Computed values

At the PBE level, delafossite PdCoO2 (remark: doubtful: it includes the strain energy of another functional's geometry) shows an energy of formation of -0.8 eV per atom.